Relaxed structures from a DFT study of these cases:
- tris(acetylacetonato)ruthenium adsorbed on a full inhibitor layer of (dimethylamino)trimethylsilane (bound by SiMe3(NMe2) → SiC5H14N* + ½ H2; 1.9 per nm²) on bare Ru(0001)
- the reaction Ru(acac)3 → C15H20O6Ru* + H* (by C-H scission; Ru(acac)3 = tris(acetylacetonato)ruthenium) at a full inhibitor layer of (dimethylamino)trimethylsilane (bound by SiMe3(NMe2) → SiC5H14N* + ½ H2; 1.9 per nm²) on bare Ru(0001)
- the reaction Ru(acac)3 → Ru(acac)2* + acac* (Ru(acac)3 = tris(acetylacetonato)ruthenium) at a full inhibitor layer of (dimethylamino)trimethylsilane (bound by SiMe3(NMe2) → SiC5H14N* + ½ H2; 1.9 per nm²) on bare Ru(0001)
- the reaction [C5H14NSi]* + Ru(acac)3 → acac* + [C5H14NSi]Ru(acac)2* (Ru(acac)3 = tris(acetylacetonato)ruthenium) at a full inhibitor layer of (dimethylamino)trimethylsilane (bound by SiMe3(NMe2) → SiC5H14N* + ½ H2; 1.9 per nm²) on bare Ru(0001)
- tris(acetylacetonato)ruthenium adsorbed on a full inhibitor layer of (dimethylamino)trimethylsilane (bound by SiMe3(NMe2) → SiC5H14N* + ½ H2; 1.9 per nm²), less one molecule per cell, on bare Ru(0001)
- the reaction Ru(acac)3 → Ru(acac)2* + acac* (Ru(acac)3 = tris(acetylacetonato)ruthenium) at a full inhibitor layer of (dimethylamino)trimethylsilane (bound by SiMe3(NMe2) → SiC5H14N* + ½ H2; 1.9 per nm²), less one molecule per cell, on bare Ru(0001)

They can include metastable forms and reference structures, such as a clean host or a free molecule. Learned potentials proposed many of the starting structures, and made any amorphous part.

A slab (C25H49N2O6Ru101Si2, net moment 0.7 μB), relaxed in r2SCAN+rVV10 with the first 50 atoms held:
185
Lattice="13.485 0 0 -6.7425 11.6784 0 0 0 30" pbc="T T F"
Ru 0 1.557 6
Ru 2.697 1.557 6
Ru 5.394 1.557 6
Ru 8.091 1.557 6
Ru 10.788 1.557 6
Ru -1.349 3.893 6
Ru 1.348 3.893 6
Ru 4.045 3.893 6
Ru 6.742 3.893 6
Ru 9.439 3.893 6
Ru -2.697 6.229 6
Ru 0 6.229 6
Ru 2.697 6.229 6
Ru 5.394 6.229 6
Ru 8.091 6.229 6
Ru -4.046 8.564 6
Ru -1.349 8.564 6
Ru 1.348 8.564 6
Ru 4.045 8.564 6
Ru 6.742 8.564 6
Ru -5.394 10.9 6
Ru -2.697 10.9 6
Ru 0 10.9 6
Ru 2.697 10.9 6
Ru 5.394 10.9 6
Ru 1.348 0.779 8.126
Ru 4.045 0.779 8.126
Ru 6.742 0.779 8.126
Ru 9.439 0.779 8.126
Ru 12.136 0.779 8.126
Ru 0 3.114 8.126
Ru 2.697 3.114 8.126
Ru 5.394 3.114 8.126
Ru 8.091 3.114 8.126
Ru 10.788 3.114 8.126
Ru -1.349 5.45 8.126
Ru 1.348 5.45 8.126
Ru 4.045 5.45 8.126
Ru 6.742 5.45 8.126
Ru 9.439 5.45 8.126
Ru -2.697 7.786 8.126
Ru 0 7.786 8.126
Ru 2.697 7.786 8.126
Ru 5.394 7.786 8.126
Ru 8.091 7.786 8.126
Ru -4.046 10.121 8.126
Ru -1.349 10.121 8.126
Ru 1.348 10.121 8.126
Ru 4.045 10.121 8.126
Ru 6.742 10.121 8.126
Ru 0.005 1.567 10.243
Ru 8.088 1.558 10.247
Ru 10.783 1.553 10.248
Ru 9.451 3.893 10.246
Ru 2.7 6.236 10.245
Ru -1.346 8.555 10.235
Ru 4.036 8.557 10.241
Ru 6.763 8.568 10.244
Ru -5.399 10.912 10.246
Ru 2.69 10.898 10.248
Ru 5.396 10.897 10.246
Ru 2.691 1.564 10.26
Ru 5.395 1.559 10.253
Ru -1.339 3.896 10.252
Ru 1.351 3.89 10.261
Ru 4.064 3.882 10.261
Ru 6.729 3.903 10.262
Ru -2.701 6.234 10.263
Ru -0.001 6.222 10.252
Ru 5.384 6.228 10.285
Ru 8.08 6.233 10.261
Ru -4.036 8.557 10.259
Ru 1.348 8.573 10.273
Ru -2.687 10.889 10.254
Ru 0.006 10.88 10.259
Ru 1.336 0.743 12.334
Ru 4.042 0.752 12.271
Ru 6.755 0.78 12.252
Ru 9.471 0.801 12.284
Ru 12.117 0.751 12.269
Ru 2.711 3.14 12.33
Ru 8.122 3.146 12.275
Ru 10.804 3.104 12.268
Ru 9.446 5.428 12.31
Ru -1.367 5.459 12.289
Ru 1.341 5.478 12.282
Ru -2.683 7.772 12.291
Ru 0 7.761 12.307
Ru 2.728 7.754 12.331
Ru 5.386 7.928 12.346
Ru -4.059 10.115 12.275
Ru -1.379 10.139 12.334
Ru 4.066 10.149 12.287
Ru 6.719 10.114 12.288
Ru -0.011 3.111 12.382
Ru 5.439 3.092 12.359
Ru 3.944 5.405 12.366
Ru 6.725 5.455 12.353
Ru 8.111 7.801 12.367
Ru 1.364 10.142 12.378
O 8.29 4.523 13.999
H 2.777 3.841 14.167
Ru 4.887 6.565 14.197
O 7.77 7.391 14.393
C -1.549 10.75 14.386
C 1.396 0.41 14.45
O 5.89 2.887 14.469
H 0.298 7.483 14.46
H 5.33 0.154 14.562
H 9.278 0.492 14.561
H 7.519 0.765 14.637
H 11.258 2.778 14.637
N 1.37 10.397 14.629
N -0.111 3.003 14.668
H -4.371 11.675 14.75
H 12.163 1.266 14.779
H -0.898 4.965 14.774
H 3.432 10.011 14.787
H -2.519 10.489 14.822
H -6.119 11.393 14.806
H 3.711 2.47 14.874
C 8.329 0.126 14.997
C 2.815 3.075 14.999
H 10.558 4.818 15.025
H 0.848 4.863 15.02
H -3.383 8.408 15.033
H 2.413 8.579 14.967
C 12.142 2.317 15.096
C 8.57 4.111 15.202
C -0.102 4.366 15.233
C 2.488 9.64 15.207
H -4.584 9.672 15.204
Si 1.304 2.046 15.271
H -1.257 7.58 15.305
C -0.238 7.974 15.298
Si -0.223 9.842 15.294
O 5.199 8.373 15.415
C 8.166 7.726 15.548
C 6.444 2.829 15.597
O 3.331 6.237 15.679
C -4.228 8.739 15.651
H 3.007 3.779 15.815
C 9.811 4.678 15.808
O 5.953 5.709 15.815
C 7.748 3.273 15.929
H 8.412 0.243 16.087
H 12.025 2.36 16.189
H 9.577 5.665 16.216
H 0.276 7.619 16.199
H -0.266 4.343 16.321
H 2.519 9.769 16.297
H 5.074 1.369 16.398
H 10.2 4.055 16.613
C 4.874 8.58 16.613
C 5.626 2.25 16.727
C 7.644 7.143 16.713
H -3.902 8.924 16.676
H 5.009 10.7 16.689
C 6.645 6.16 16.779
H 8.088 3.038 16.93
C 3.294 6.682 16.868
H 4.893 3.002 17.03
C 1.09 1.848 17.136
H 6.512 9.866 17.063
C -0.246 10.276 17.131
C 5.432 9.842 17.222
H 1.365 5.884 17.336
H -0.261 11.346 17.332
H 0.283 1.16 17.397
C 4.017 7.766 17.376
H 2.017 1.42 17.531
H 6.237 2.001 17.595
H -1.159 9.852 17.562
H 0.921 2.792 17.661
H 8.089 7.448 17.652
H 0.597 9.834 17.672
C 2.355 5.946 17.792
H 2.708 4.918 17.918
C 6.389 5.529 18.129
H 5.362 5.172 18.186
H 7.057 4.673 18.26
H 5.21 9.934 18.284
H 3.848 8.041 18.409
H 2.276 6.415 18.772
H 6.578 6.231 18.942

A slab (C25H49N2O6Ru101Si2), relaxed in r2SCAN+rVV10 with the first 50 atoms held:
185
Lattice="13.485 0 0 -6.7425 11.6784 0 0 0 30" pbc="T T F"
Ru 0 1.557 6
Ru 2.697 1.557 6
Ru 5.394 1.557 6
Ru 8.091 1.557 6
Ru 10.788 1.557 6
Ru -1.349 3.893 6
Ru 1.348 3.893 6
Ru 4.045 3.893 6
Ru 6.742 3.893 6
Ru 9.439 3.893 6
Ru -2.697 6.229 6
Ru 0 6.229 6
Ru 2.697 6.229 6
Ru 5.394 6.229 6
Ru 8.091 6.229 6
Ru -4.046 8.564 6
Ru -1.349 8.564 6
Ru 1.348 8.564 6
Ru 4.045 8.564 6
Ru 6.742 8.564 6
Ru -5.394 10.9 6
Ru -2.697 10.9 6
Ru 0 10.9 6
Ru 2.697 10.9 6
Ru 5.394 10.9 6
Ru 1.348 0.779 8.126
Ru 4.045 0.779 8.126
Ru 6.742 0.779 8.126
Ru 9.439 0.779 8.126
Ru 12.136 0.779 8.126
Ru 0 3.114 8.126
Ru 2.697 3.114 8.126
Ru 5.394 3.114 8.126
Ru 8.091 3.114 8.126
Ru 10.788 3.114 8.126
Ru -1.349 5.45 8.126
Ru 1.348 5.45 8.126
Ru 4.045 5.45 8.126
Ru 6.742 5.45 8.126
Ru 9.439 5.45 8.126
Ru -2.697 7.786 8.126
Ru 0 7.786 8.126
Ru 2.697 7.786 8.126
Ru 5.394 7.786 8.126
Ru 8.091 7.786 8.126
Ru -4.046 10.121 8.126
Ru -1.349 10.121 8.126
Ru 1.348 10.121 8.126
Ru 4.045 10.121 8.126
Ru 6.742 10.121 8.126
Ru 0.011 1.565 10.247
Ru 2.696 1.561 10.238
Ru 5.394 1.564 10.25
Ru 8.1 1.553 10.25
Ru 6.739 3.906 10.238
Ru -0.008 6.221 10.246
Ru -1.348 8.553 10.225
Ru 4.04 8.556 10.244
Ru 6.76 8.561 10.248
Ru -5.389 10.911 10.243
Ru 0.009 10.879 10.248
Ru 5.389 10.892 10.239
Ru 10.777 1.557 10.252
Ru -1.34 3.886 10.251
Ru 1.354 3.885 10.253
Ru 4.053 3.876 10.26
Ru 9.447 3.894 10.268
Ru -2.709 6.224 10.258
Ru 2.71 6.231 10.259
Ru 5.393 6.232 10.28
Ru 8.09 6.229 10.288
Ru -4.038 8.562 10.252
Ru 1.346 8.565 10.267
Ru -2.698 10.892 10.253
Ru 2.686 10.899 10.252
Ru 6.732 0.745 12.273
Ru 1.305 0.757 12.34
Ru 4.029 0.76 12.296
Ru 9.447 0.79 12.293
Ru 12.129 0.757 12.292
Ru 2.712 3.118 12.293
Ru 5.402 3.126 12.331
Ru 8.077 3.112 12.288
Ru 10.774 3.088 12.283
Ru 9.447 5.426 12.347
Ru -1.343 5.474 12.28
Ru 1.338 5.462 12.292
Ru -0.01 7.748 12.278
Ru -2.666 7.799 12.284
Ru 2.723 7.755 12.329
Ru -4.029 10.119 12.287
Ru -1.365 10.15 12.322
Ru 4.036 10.122 12.277
Ru 6.731 10.135 12.291
Ru 0.018 3.139 12.382
Ru 3.921 5.345 12.402
Ru 6.719 5.455 12.361
Ru 8.115 7.823 12.352
Ru 5.395 7.929 12.354
Ru 1.374 10.085 12.398
C -1.201 11.438 14.044
C 0.042 0.254 14.062
O 6.98 3.484 14.077
H 12.404 0.519 14.178
H 6.361 0.557 14.176
Ru 4.993 6.538 14.172
O 9.403 5.222 14.449
O 7.925 7.742 14.407
H 4.637 0.238 14.47
H 6.811 10.905 14.483
H 11.467 2.467 14.746
N 0.016 3.112 14.665
H -1.765 4.221 14.686
H -0.857 7.732 14.749
N 1.266 10.047 14.695
H 3.1 2.154 14.834
H 1.283 7.922 14.828
H -4.091 9.803 14.799
H 8.468 0.439 14.935
H 0.368 5.185 14.858
H 2.867 8.693 14.883
H 3.121 11.034 14.853
H 1.833 4.198 14.963
C -1.382 3.285 15.105
C 0.78 4.241 15.24
C 1.83 8.782 15.213
Si -0.464 10.185 15.221
C 2.103 11.138 15.244
Si 0.689 1.535 15.26
C 7.197 3.327 15.339
H -2.294 8.524 15.328
O 5.069 8.358 15.369
C -1.212 8.484 15.462
C 2.514 1.674 15.623
C 9.304 4.678 15.578
C 8.131 8.223 15.552
H 5.63 1.9 15.66
O 3.613 5.911 15.742
O 6.29 5.892 15.733
C -4.626 9.532 15.719
H 2.913 0.664 15.76
H -5.352 10.321 15.936
H 5.238 3.574 16.024
C 8.373 3.691 15.985
C 6.023 2.814 16.109
H -1.447 3.335 16.197
H -2.407 5.703 16.234
H 0.691 4.242 16.335
H 1.813 8.768 16.312
H 2.139 11.093 16.341
H 4.976 10.631 16.384
H -1.002 8.131 16.479
H 2.663 2.221 16.56
C 4.711 8.53 16.569
H -3.927 9.495 16.558
C 10.189 5.247 16.669
C 6.859 6.432 16.731
C 7.68 7.566 16.708
C 3.51 6.384 16.911
H 6.694 0.238 17.013
H 12.359 1.088 16.974
C -0.051 1.266 16.975
H 8.429 3.415 17.03
C -0.467 10.911 16.961
H 6.251 2.647 17.161
H 9.632 6.035 17.182
C 5.072 9.867 17.156
H -1.5 10.964 17.319
H 0.429 0.403 17.446
H 10.469 4.493 17.406
C 4.028 7.604 17.365
H 6.122 9.84 17.461
H 0.151 2.13 17.617
H 2.835 4.502 17.678
H 8.004 7.964 17.663
H 0.085 10.274 17.659
H 1.639 5.796 17.762
C 2.701 5.563 17.887
H 5.774 5.127 18.049
H 4.463 10.13 18.021
C 6.664 5.753 18.07
H 7.528 5.118 18.288
H 3.82 7.883 18.39
H 2.973 5.779 18.92
H 6.577 6.485 18.874

A slab (C10H28N2Ru100Si2), relaxed in r2SCAN+rVV10 with the first 50 atoms held:
142
Lattice="13.485 0 0 -6.7425 11.6784 0 0 0 25" pbc="T T F"
Ru 0 1.557 6
Ru 2.697 1.557 6
Ru 5.394 1.557 6
Ru 8.091 1.557 6
Ru 10.788 1.557 6
Ru -1.349 3.893 6
Ru 1.348 3.893 6
Ru 4.045 3.893 6
Ru 6.742 3.893 6
Ru 9.439 3.893 6
Ru -2.697 6.229 6
Ru 0 6.229 6
Ru 2.697 6.229 6
Ru 5.394 6.229 6
Ru 8.091 6.229 6
Ru -4.046 8.564 6
Ru -1.349 8.564 6
Ru 1.348 8.564 6
Ru 4.045 8.564 6
Ru 6.742 8.564 6
Ru -5.394 10.9 6
Ru -2.697 10.9 6
Ru 0 10.9 6
Ru 2.697 10.9 6
Ru 5.394 10.9 6
Ru 1.348 0.779 8.126
Ru 4.045 0.779 8.126
Ru 6.742 0.779 8.126
Ru 9.439 0.779 8.126
Ru 12.136 0.779 8.126
Ru 0 3.114 8.126
Ru 2.697 3.114 8.126
Ru 5.394 3.114 8.126
Ru 8.091 3.114 8.126
Ru 10.788 3.114 8.126
Ru -1.349 5.45 8.126
Ru 1.348 5.45 8.126
Ru 4.045 5.45 8.126
Ru 6.742 5.45 8.126
Ru 9.439 5.45 8.126
Ru -2.697 7.786 8.126
Ru 0 7.786 8.126
Ru 2.697 7.786 8.126
Ru 5.394 7.786 8.126
Ru 8.091 7.786 8.126
Ru -4.046 10.121 8.126
Ru -1.349 10.121 8.126
Ru 1.348 10.121 8.126
Ru 4.045 10.121 8.126
Ru 6.742 10.121 8.126
Ru 2.694 1.565 10.24
Ru 5.395 1.568 10.245
Ru 8.094 1.559 10.245
Ru 6.741 3.893 10.248
Ru -0.002 6.227 10.249
Ru -1.346 8.559 10.226
Ru 4.046 8.566 10.248
Ru -2.698 10.888 10.249
Ru 0.008 10.888 10.249
Ru 5.386 10.892 10.245
Ru 0.006 1.569 10.253
Ru 10.776 1.562 10.253
Ru -1.341 3.888 10.26
Ru 1.348 3.888 10.264
Ru 4.045 3.894 10.256
Ru 9.437 3.897 10.261
Ru -2.699 6.226 10.252
Ru 2.695 6.228 10.257
Ru 5.394 6.231 10.251
Ru 8.092 6.231 10.251
Ru -4.05 8.565 10.251
Ru 1.341 8.571 10.261
Ru 6.741 8.557 10.259
Ru -5.384 10.91 10.257
Ru 2.688 10.895 10.258
Ru 12.127 0.748 12.294
Ru 1.299 0.763 12.337
Ru 4.04 0.765 12.299
Ru 6.72 0.799 12.299
Ru 9.441 0.802 12.295
Ru 2.722 3.122 12.296
Ru 8.098 3.126 12.304
Ru 10.749 3.124 12.298
Ru 5.382 3.154 12.301
Ru 4.047 5.45 12.305
Ru 6.743 5.442 12.305
Ru -1.361 5.481 12.291
Ru 1.356 5.47 12.296
Ru 9.44 5.458 12.304
Ru -2.705 7.786 12.299
Ru -0.019 7.761 12.29
Ru 2.711 7.767 12.295
Ru 5.388 7.777 12.307
Ru 8.098 7.781 12.305
Ru -4.044 10.08 12.302
Ru 4.044 10.092 12.287
Ru 6.761 10.111 12.319
Ru -1.354 10.167 12.33
Ru 0.008 3.146 12.407
Ru 1.375 10.096 12.414
C 0.051 0.233 14.038
C -1.181 11.512 14.027
H 12.398 0.45 14.157
H 6.329 0.694 14.17
H 4.641 0.28 14.465
H 6.874 10.888 14.475
N -0.014 3.114 14.724
N 1.325 10.114 14.73
H 11.415 2.56 14.833
H -1.76 4.304 14.807
H -1.043 7.929 14.832
H 3.206 11.064 14.84
H 8.573 0.502 14.866
H 3.046 2.064 14.926
H 0.414 5.17 14.925
H 1.312 7.997 14.934
H 1.845 4.128 14.951
H 2.916 8.743 14.961
C -1.4 3.346 15.197
C 2.19 11.211 15.224
Si 0.617 1.5 15.289
C 0.81 4.212 15.282
C 1.878 8.858 15.291
Si -0.407 10.335 15.26
C -1.229 8.695 15.591
H -2.312 8.851 15.606
C 2.433 1.587 15.695
H 2.789 0.557 15.806
H -1.444 3.375 16.293
H 2.226 11.222 16.321
H 0.773 4.209 16.382
H 1.861 8.88 16.39
H 2.591 2.101 16.648
H -0.926 8.309 16.57
H 12.189 0.911 16.815
H 6.714 0.566 16.854
C -0.224 1.089 16.92
C -0.391 11.217 16.92
H 0.225 0.171 17.311
H -1.42 11.254 17.291
H -0.079 1.866 17.676
H 0.203 10.689 17.671
